DFT results

| Crystal | Symmetry | Case | Method | Remark | Specific surface energy [J m-2] |
|---|---|---|---|---|---|
| NiAu3 intermetallic | P4/mmm | (110) facet, 4.1 Å film | PBEsol+SOC | - | 1.48 |
| potassium strontium rhodium hydride (KSrRhH6) | F-43m | (110) facet, 8.1 Å film | DFT (PBEsol) | - | 0.43 |
| Ta3Ni2 | I4/mmm | (110) surface, 8.9 Å film | DFT-LDA | doubtful: it includes the strain energy of another functional's geometry | 2.73 |
| Sc3Ru2Ir intermetallic | P-3m1 | (10-10) facet, 11.7 Å film | vdW-DF | doubtful: it includes the strain energy of another functional's geometry | 2.12 |
| Ta4AuC2As(11-20) | P-6m2 | 4.8 Å film | PET-OMat-S (machine-learned potential) | - | 2.16 |
| double perovskite Sr2CuOsO6(100) | - | 5.3 Å film | r²SCAN+D3(BJ)-ATM | doubtful: it includes the strain energy of another functional's geometry | 0.87 |
| gadolinium iron boride (GdFe2B2) | I4/mmm | (101) facet, 13.4 Å film | rev-vdW-DF2+U+SOC | doubtful: it includes the strain energy of another functional's geometry | 2.72 |
| lithium titanium nitride (Li2TiN2) | P-3m1 | (11-20) facet, 7.6 Å film | DFT-LDA | doubtful: it includes the strain energy of another functional's geometry | 2.03 |
| LuNiAl2 | Cmcm | (001) surface, 13.5 Å film | r2SCAN meta-GGA | - | 1.97 |
| IrCo intermetallic | I41/amd | (001) facet, 3.7 Å film | HISS | doubtful: it includes the strain energy of another functional's geometry | 2.29 |
| Rh2Cu5 intermetallic | C2/c | (001) facet, 10.0 Å film | DFT (PBEsol) | - | 2.32 |
| scandium tin nitride (Sc2SnN) | P63/mmc | (10-10) facet, 14.1 Å film | r2SCAN meta-GGA | doubtful: the cell's symmetry or starting geometry may have kept it from a lower structure | 1.85 |
| B5PAs2Sb2 | Imm2 | (010) surface, 3.5 Å film | DFT (PBEsol) | - | 1.04 |
| vacancy-ordered double perovskite Rb2ZrCl6 | Fm-3m | (111) surface, 17.5 Å film | DFT-LDA | doubtful: it includes the strain energy of another functional's geometry | 0.09 |
| potassium lead phosphide (KPbP) | P63mc | (11-20) facet, 6.2 Å film | r²SCAN+SOC | doubtful: it includes the strain energy of another functional's geometry | 0.42 |
| ordered In0.25Ga0.25Al0.5P(100) | I-42m | 8.4 Å film | r2SCAN meta-GGA | - | 1.25 |
| ordered In0.6Ga0.4P0.8Sb0.2(11-20) | R3m | 8.2 Å film | PBEsol+D3 | doubtful: it includes the strain energy of another functional's geometry | 0.66 |
| hafnium vanadium carbide (Hf2VC3) | I4/mmm | (110) facet, 9.0 Å film | OFR2 | doubtful: it includes the strain energy of another functional's geometry | 1.49 |
| GaBi2 intermetallic | I4/mmm | (100) facet, 9.3 Å film | HSE06 hybrid DFT | doubtful: it includes the strain energy of another functional's geometry | 0.38 |
| BaY2Ag3 intermetallic | P4/mmm | (110) facet, 7.9 Å film | DFT-LDA | doubtful: it includes the strain energy of another functional's geometry | 1.07 |
| PdNiCu4 intermetallic | P4/mmm | (101) facet, 10.2 Å film | HSE06 hybrid DFT | doubtful: it includes the strain energy of another functional's geometry | 1.64 |
| NbMnIrAl intermetallic | F-43m | (110) facet, 8.6 Å film | HISS | doubtful: it includes the strain energy of another functional's geometry | 1.68 |
| Sc3Sb2S(11-20) | P-3m1 | 7.8 Å film | PET-OMAD-S (machine-learned potential) | - | 1.04 |
| Ru2CoNi intermetallic | P-6m2 | (11-20) facet, 7.8 Å film | DFT-LDA | doubtful: it includes the strain energy of another functional's geometry | 3.38 |